Simulation summary

1. KScSn2O6 [Pmm2, no. 25]: rSCAN (remark: doubtful: it includes the strain energy of another functional's geometry) formation energy per atom -2.20 eV per atom
2. YNbO4 [P21]: PBEsol (remark: doubtful: it includes the strain energy of another functional's geometry) formation energy per atom -3.19 eV per atom
3. ordered Ga0.5Al0.5N [P3m1, no. 156]: MACE-MPA-0+D3(BJ) (machine-learned potential) formation energy per atom -1.09 eV per atom
4. NiAs-type SnCu [P6_3/mmc, no. 194]: PBE+D3(BJ) formation energy per atom 0.01 eV per atom
5. Ba2SnTiO6 [P4mm]: LAK (remark: doubtful: it includes the strain energy of another functional's geometry) formation energy per atom -2.98 eV per atom
6. TiSnPtSe6 [Cm]: r2SCAN (remark: doubtful: it includes the strain energy of another functional's geometry) formation energy per atom -0.67 eV per atom
7. MgCdZnO3 [P3m1, no. 156]: PBEsol formation energy per atom -1.70 eV per atom
8. CsKTe3 [Cmc2_1, no. 36]: PET-OMat-S (machine-learned potential) formation energy per atom -0.73 eV per atom
9. WGeSi [Cm, no. 8]: PBE formation energy per atom -0.11 eV per atom
10. W2S3Se [Cm]: rev-vdW-DF2 formation energy per atom -0.92 eV per atom
11. Mo3ReS5Te3 [Cm]: PBEsol (remark: doubtful: it includes the strain energy of another functional's geometry) formation energy per atom -0.55 eV per atom
12. Au3Ag4In5 [Cm, no. 8]: PBE (remark: doubtful: it includes the strain energy of another functional's geometry) formation energy per atom -0.08 eV per atom
13. CdZnAl2Ga2O8 [Imm2, no. 44]: MACE-MPA-0 (machine-learned potential) formation energy per atom -2.25 eV per atom
14. BaSrCd4P4 [C2/m, no. 12]: PBE (remark: doubtful: it includes the strain energy of another functional's geometry) formation energy per atom -0.59 eV per atom
15. ordered Ge1.5Sn1.5N4 [P-6, no. 174]: PBEsol (remark: doubtful) formation energy per atom 0.08 eV per atom
16. BaSrZr2O6 [Imm2, no. 44]: LDA (remark: doubtful: it includes the strain energy of another functional's geometry) formation energy per atom -3.67 eV per atom
17. Ti5Ni3Si8 [Pm, no. 6]: PBE formation energy per atom -0.56 eV per atom
18. PdS2 [Pbca, no. 61]: LDA formation energy per atom -0.44 eV per atom; vs expt.: formation enthalpy -19.4 kcal/mol (298 K)
19. Ga3Al2As3P2 [Cm, no. 8]: PET-OMAD-S (machine-learned potential) formation energy per atom -0.39 eV per atom
20. In2Ga2PAs3 [C2, no. 5]: PET-MAD-S 1.6+D3(BJ) (machine-learned potential) formation energy per atom -0.40 eV per atom
21. HfGeSi4N8 [I-4, no. 82]: LDA (remark: doubtful: it includes the strain energy of another functional's geometry) formation energy per atom -1.14 eV per atom
22. BiSbTe3 [R3m, no. 160], free-standing 2D crystal, 1 ML: vdW-DF (remark: doubtful: it includes the strain energy of another functional's geometry) formation energy per atom -0.08 eV per atom
23. Ti3TaAl8 [Cm]: PET-OMAD-S (machine-learned potential) formation energy per atom -0.39 eV per atom
24. InGaNAs [P3m1]: PBEsol (remark: doubtful: it includes the strain energy of another functional's geometry) formation energy per atom 0.10 eV per atom
25. schafarzikite-type NiSb2O4: PBEsol (remark: not the ground state) formation energy per atom -1.19 eV per atom
26. CoAgSiGe [Pmc2_1, no. 26]: PET-OMat-S (machine-learned potential) formation energy per atom -0.06 eV per atom
27. Zr10AlGaSn6 [P-31m, no. 162]: LDA formation energy per atom -0.71 eV per atom
28. AlInB4N6 [Cm, no. 8]: PBEsol (remark: doubtful: it includes the strain energy of another functional's geometry) formation energy per atom -1.09 eV per atom
29. MgHgSi2S6 [R3]: MACE-MPA-0 (machine-learned potential) formation energy per atom -0.52 eV per atom
30. Hf2ZrTiO8 [C222, no. 21]: LDA (remark: doubtful: it includes the strain energy of another functional's geometry) formation energy per atom -3.80 eV per atom
31. KNaGa2Te4 [I422]: PET-OMAD-S+D3(BJ) (machine-learned potential) formation energy per atom -0.61 eV per atom
32. WMoSe2Te2 [Pm, no. 6]: rev-vdW-DF2 formation energy per atom -0.37 eV per atom